* Co$_{2}$NiAl (I-4m2): PBEsol volume 10.9 Å³ per atom
* Ca$_{3}$Mg$_{4}$Y$_{2}$ (P-3m1): r2SCAN volume 30.7 Å³ per atom
* La$_{3}$NbBi$_{5}$ (P6$_{3}$/mcm): PET-OMat-S (machine-learned potential) volume 30.2 Å³ per atom
* Nb$_{6}$VPd (I4/mmm): MACE-MPA-0 (machine-learned potential) volume 17.3 Å³ per atom
* Ba$_{5}$Ca (P4/mmm): PBEsol volume 54.9 Å³ per atom
* AlIn5Ga2Te4Se4 (Pm): r²SCAN+D3(BJ) volume 30.7 Å³ per atom
* ordered In$_{0.6}$Ga$_{0.2}$Al$_{0.2}$As$_{0.2}$Sb$_{0.8}$ (Pm): r2SCAN volume 31.5 Å³ per atom
* Sr$_{2}$Zr$_{2}$Sb$_{2}$OF$_{2}$ (I4/mmm): SevenNet-0 (machine-learned potential) volume 21.2 Å³ per atom
* HfNbNiSi$_{2}$ (C2/m): r²SCAN+rVV10 volume 14.7 Å³ per atom
* CaNbIr$_{2}$Zn (F222): r²SCAN+SOC volume 19.1 Å³ per atom
* InSe (R-3m): r²SCAN+D3(BJ) volume 29.7 Å³ per atom
* SrMn$_{2}$F$_{6}$ (P-31m): HSE06 volume 15.4 Å³ per atom
* InGaAlP$_{3}$ (Cmc2$_{1}$): PBEsol volume 21.8 Å³ per atom
* HfTiAs (I4/mmm): r²SCAN+SOC volume 17.2 Å³ per atom
* Li$_{3}$AcAs$_{2}$ (C2/m): r²SCAN+D3(BJ)-ATM volume 20.2 Å³ per atom
* Ti$_{2}$Te$_{3}$ (C2/m): PBEsol volume 23.4 Å³ per atom